According to r2SCAN ΔSCF, a Ga atom (neighbours O at 1.80, 1.82, 1.88 and 1.95 Å; nearest metal In at 2.98 Å; 2.46 Å from the defect) at interstitial H (charge +1; as a hydroxyl; nearest metals Ga at 2.5 Å, In at 2.6 Å, In at 2.7 Å, In at 2.8 Å and In at 2.8 Å) in amorphous oxide with a metal composition of In:Ga:Zn = 3:2:1 (remark: not checked against measurements; a learned potential made the glass; without the cell's charged background, about 0.2 eV higher per unit of positive charge) has a core-electron binding energy shift ΔCEBE of Ga 2p from the Ga mean in the defect-free film of 0.36 eV.

According to RPBE//r2SCAN+rVV10, the reaction O-Ga(NMe2)2* + H2O → O-Ga(NMe2)(OH)* + HNMe2 (co-reactant's ligand exchange; following O-H* + Ga(NMe2)3 → O-Ga(NMe2)2* + HNMe2; the grafted Ga is bonded to one O and one OH of the surface) on OH-terminated β-Ga$_{2}$O$_{3}$(010) with 5.8 terminal OH/nm² plus 5.8 bridging OH/nm² (1.37 nm² cell) (remark: r2SCAN+rVV10 missed its lab check on barriers; a higher saddle may lie on the way; other bonds change too; the path ends above the lowest product, and the step's own rise may be far lower; the saddle covers only a later part of the step) has an overall energy barrier including desorption (largest rise from any state to a later one) of 0.59 eV.

According to PBEsol, the band of the bend of CH bonded to two C and Mg (the 4th highest in wavenumber of 4 such; 3 modes per cell) at the reacting site after the step O-SiMe3* + MgCp2 → O-Mg(C5H5)* + Si(C5H5)Me3 (earlier: SiMe3(NMe2) binds at O-H and loses NMe2 as HNMe2) on hydroxylated α-cristobalite SiO$_{2}$(101) (single silanols, 4.9 OH/nm²) (1.6 nm² cell) (remark: not checked against measurements; the product may have lower forms; rough, from few k-points) has an absolute IR intensity A per cell (E ∥ surface, both directions summed) of 87 km/mol.

According to r2SCAN on r2SCAN+rVV10 geometries, an O atom (in C2CoNO3; bonded to N) of the adsorbed product of the step Co(CO)3(NO) → Co(CO)2(NO)* + CO on β-Si3N4(0001) with 6.0 NH2 and 6.0 NH per nm² (coverage 0.67 per nm²) (remark: the product may have lower forms; less sure, as electrons probably drifted into a level that the hole pulls down) has a final-state Bader charge of O, including the core-hole charge of -0.42 e and a Bader electron gain ΔN of the adsorbate in response to core ionization (overestimates the transferred charge) of 0.22.

At the rev-vdW-DF2 level, an adsorbed Mo monomer on fully F-capped Si(111) (one F per topmost Si) (remark: the same calculation in r2SCAN+rVV10 missed its lab check on barriers; a lower route may have been missed; the adatom is metastable, as it's lower once it enters or rearranges the surface; it may sink or react before it hops; assumes that the spin changes freely along the path; functionals disagree on its spin; an idealized termination) shows a minimum activation energy for surface diffusion by hopping of 1.445 eV.

At the HISS level, an O vacancy near the interface of SiO$_{2}$ on strain-relaxed Si$_{0.75}$Ge$_{0.25}$(001) (3.1 Å into the amorphous SiO2 from interface 1, at a site bonded to 2 Si) (remark: one site in one model; shallow levels aren't counted) shows a q (E$_{VBM}$ ≤ E$_{F}$ ≤ E$_{CBM}$, Si$_{0.75}$Ge$_{0.25}$) of 0.00 e.

At the r2SCAN level, an O atom (bonded to 2 In and 1 Ga; 2.80 Å from the defect) at an O vacancy holding one H (charge -1; as H on metal; the missing O was bonded to 2 In and 2 Zn; nearest metals Zn at 1.9 Å, In at 2.1 Å, Zn at 2.7 Å, In at 3.0 Å and Ga at 3.2 Å) in amorphous In-Ga-Zn oxide (In:Ga:Zn = 1:1:2) (remark: such values missed their lab check; a learned potential made the glass; metals trap two of the electrons, and in HSE06 such forms are almost never as stable as charge +1) shows a ¹⁷O quadrupole coupling constant (C_Q) of 4.14 MHz and a η (EFG) of 0.33.

At the HSE06 level, substitutional Al on the Zr site neighboring substitutional Al on the Zr site in baddeleyite (zirconium oxide) (charge -1, spin 1/2, about C1 symmetry, nucleus: Zr with 7 O at 2.03 to 2.33 Å, 2.22 Å from the atom with the most spin) (remark: this charge is never the stable one; the isotropic part is numerically unsure by about 3 MHz; the isotropic part lacks core polarization) shows a ⁹¹Zr Fermi contact term A$_{iso}$ of -0.61 MHz.

At the DD-PBE0 on HSE06 geometries level, substitutional Mn on the Sn site in rutile stannic oxide (charge +1, spin 2, about C2v symmetry, nucleus: O with 1 Mn at 1.92 Å and 2 Sn at 2.09 to 2.11 Å, 1.92 Å from the atom with the most spin, mean of 4 alike) shows a ¹⁷O A$_{iso}$ of -1.12 MHz, a ¹⁷O dipolar hyperfine coupling T (A∥ = a$_{iso}$ + 2T) of -3.80 MHz, a C$_{Q}$(¹⁷O) of 6.22 MHz and a spin density integrated over the atom's Voronoi cell of 0.034 electrons.

According to HSE06, substitutional Zr on an Al site near the amorphous ZrO$_{2}$/amorphous Al$_{2}$O$_{3}$ interface (2.0 Å into the amorphous Al2O3 from interface 1, at a site bonded to 5 O) (remark: one site in one model) has a total spin magnetic moment (q = +1) of 0.00 μB, a d$_{min}$ of the Zr atom (bond to O, q = +1) of 1.859 Å and an IAO charge of the Zr atom, charge state +1 of 1.64 e.

According to r2SCAN, an O atom (bonded to 2 In, 1 Ga and 1 Zn; to 1 In, 1 Ga and 1 Zn without the defect; 3.42 Å from the defect) at an O vacancy with one H 3.9 Å away (charge -1; as H on metal; the missing O was bonded to 1 In, 2 Ga and 1 Zn; the metals nearest to the vacant site are Zn at 1.5 Å, Ga at 1.8 Å, Ga at 2.1 Å, Zn at 2.6 Å and In at 3.6 Å) in amorphous oxide with a metal composition of In:Ga:Zn = 2:3:1 (remark: not checked against measurements; a learned potential made the glass; metals trap two of the electrons, and in HSE06 such forms are almost never as stable as charge +1; without the cell's charged background, about 0.2 eV higher per unit of positive charge; with the core hole its sign may differ) has an initial-state contribution to the O 1s binding energy shift from the average over O atoms in the defect-free film of 0.12 eV and an initial-state contribution to the O 1s binding energy shift, referenced to the same atom with no defect present of 0.13 eV.

At the ωB97M-V//ωB97X-D3(BJ) level, the gas-phase reaction TaF$_{4}$I + HI → TaF$_{3}$I$_{2}$ + HF (remark: this method missed its lab check on activation energies; the saddle lies below the separated products) shows an activation enthalpy at 298 K relative to the separated reactants on the singlet surface of 37.7 kJ/mol.

At the r2SCAN with a full core hole level, an O atom (neighbours Ga at 1.84 Å (which has 4 O), Ga at 1.86 Å (4 O), In at 2.16 Å (5 O)) in amorphous InGaZnO$_{4}$ cooled from the melt at 3 K/ps (defect-free, quenched sample 6, 1 eV broadening, energy scale calibrated to ZnO's measured peak) (remark: such values missed their lab check; a learned potential made the glass) shows a leading-edge position of the O K-edge XAS at σ$_{abs}$ = 0.25 Mb of 532.52 eV, a spectral centroid E$_{c}$ of the oxygen K-edge absorption in the range 528 to 548 eV of 538.76 eV, an oxygen K-edge absorption peak energy (1st of 3 peaks) of 533.9 eV, an energy position of oxygen K-edge XANES peak 2 of 3 of 539.2 eV and an energy of the 3rd of 3 peaks in the O K-edge XAS spectrum of 543.4 eV.

According to PBEsol on HSE06 geometries, substitutional Sr on the La site neighboring substitutional Si on the La site in hexagonal lanthanum(III) oxide in P$\bar{3}$m1, No. 164 (charge +1, spin 1/2, about C1 symmetry, nucleus: La with 7 O at 2.34 to 2.77 Å, 2.77 Å from the atom with the most spin) (remark: a lower, rearranged state exists) has a spin density integrated over the atom's Voronoi cell of -0.005 electrons.

At the LAK on r2SCAN geometries level, an O atom (bonded to 2 Ga and 1 Zn at 1.79 to 2.12 Å) in amorphous Ga-Zn oxide (Ga:Zn = 1:5) (defect-free, quenched sample 5) (remark: such values missed their lab check; a learned potential made the glass) shows a ¹⁷O quadrupole coupling constant (C_Q) of 4.83 MHz.

According to HISS, substitutional S on the O site in ordered Hf$_{0.5}$Zr$_{0.5}$O$_{2}$ in Pc, No. 7 (on the O site with 2 Hf + 1 Zr neighbours at a mean 2.11 Å, net spin 0 μB at charge +4 and 1 μB at charge +3, in a metastable form at charge +4) (remark: it has rearranged away from the named sites; one charge is never the lowest (negative U); such values missed their lab check) has a classical (Franck-Condon) emission energy for radiative electron capture at charge +4 of 2.09 eV and a vertical photoionisation energy for electron release from charge state +3 of 6.47 eV.

According to r2SCAN+rVV10, a twofold-coordinated O with a dangling bond (bonded to two Al) near the a-Al$_{2}$O$_{3}$/monolayer-MoS$_{2}$ interface (1.6 Å into the amorphous Al2O3 from interface 1, total charge 0, reaction: O-H + H′2 → O-H′ + HH′) (remark: one path at one site in one model; an end point may not be fully relaxed; more than one step, with one saddle converged; the path dips below its start; only H's modes are counted; not checked against measurements) has a zero-point energy correction to the forward activation energy, with hydrogen of -0.128 eV, a ΔE$_{ZPE}$‡ (forward, D) of -0.090 eV, a zero-point energy correction to the reverse barrier for hydrogen of -0.129 eV, a ZPVE correction to the reverse reaction barrier with D of -0.091 eV, a ZPE correction to the reaction energy (H) of 0.001 eV and a ΔE$_{ZPE}$ (reaction, D) of 0.001 eV.

At the rev-vdW-DF2 level, the WSe$_{2}$ monolayer supported on a polar α-In$_{2}$Se$_{3}$-like Ga$_{2}$Se$_{3}$ monolayer (2×2 on √3×√3 cells, rotated by 30°, the polar layer strained to fit, as the polar layer's dipole switches from away from WSe2 to toward it) (remark: not checked against measurements) shows a change in the electric potential rise from the lower to the upper vacuum region of 2.037 V.

According to r2SCAN, I bound to the Os vacancy in OsAl in Pm$\bar{3}$m, No. 221 (remark: not checked against measurements; the lowest interstitial has a host atom off its site, which may take a high barrier to reach; the small cell strains the interstitial, raising its energy) has a common logarithm of the vacancy content per matrix atom that puts half of the I in I–vacancy complexes at 100 °C of -100.6, a common logarithm of the vacancy content per matrix atom that puts half of the I in I–vacancy complexes at 400 °C of -55.7 and a common logarithm of the vacancy content per matrix atom that puts half of the I in I–vacancy complexes at 800 °C of -34.9.

According to r2SCAN+rVV10 on rescaled rev-vdW-DF2 geometries, F diffusion from a deeper to a shallower site at Co/Si-terminated CoSi(100) (1.3 F atoms/nm², from its most stable site 2.15 to 4.3 Å deep to that up to 2.15 Å deep) (remark: not checked against measurements; the slab may have a lower magnetic state; the saddle leads to a state with a displaced host atom; not the effective barrier, as the route passes a lower minimum that would trap the atom) has a transition-state energy relative to the initial state, excluding zero-point energy of 0.04 eV.

At the ωB97M-V/SMD//B3LYP-D4 level, acidic Zn–Se hydrolysis (cluster: Zn(OH)(H$_{2}$O)$_{2}$-SeH, model for: ZnSe, etchant: aq. H$_{3}$O⁺) (3 further explicit waters, etchant at 1 mol/L, hydrolysis) (remark: this method missed its lab check; includes the metal's uptake of water; the metal may hold too few waters) shows a free energy of the pre-reaction complex with respect to the isolated reactants at 25 °C of -44.5 kJ/mol, a Gibbs free energy of activation for Zn–Se bond cleavage at 25 °C relative to the separated reactants of 1.8 kJ/mol and a G$_{rel}$ of the product complex (25 °C, reference: infinitely separated reactants) of -18.9 kJ/mol.

At the r2SCAN ΔSCF on r2SCAN+rVV10 geometries level, a surface Al atom (bonded to 3 N, and to Cl of the adsorbate; level with the adsorbate-free surface's top heavy atom; one of 2 alike) beside the adsorbed product of the step Si2Cl6 → SiCl3* + SiCl3* (SiCl3 = trichlorosilyl) on clean AlN(10$\bar{1}$0) (coverage 1.08 per nm²) (remark: its lab check passed, but had no case like this; its calibration, in a metal, may not carry over; the product may have lower forms) shows an Al 2p3/2 binding energy (referenced to the vacuum level of the adsorbate-free surface, calibrated to one measured line) of 78.00 eV.

At the binary-encounter-Bethe (BEB) theory on Hartree-Fock orbitals with an ωB97M-V threshold level, gaseous BaMe (name: methylbarium) (remark: this method missed its lab check; too low, as an outer core shell is left out) shows a peak total electron-impact ionisation cross-section of 11.0 Å².

According to HISS + transition-state theory with r2SCAN prefactors, interstitial H in non-crystalline In$_{2}$O$_{3}$ (180-atom sample no. 7) (remark: a learned potential made the glass; the activation energy is too high, to judge by measurements) has a log10 D (cm²/s) at 100 °C, q = +1 of -17.1, a log10 D (cm²/s) at 200 °C, q = +1 of -14.0 and a log10 D (cm²/s) at 300 °C, q = +1 of -12.0.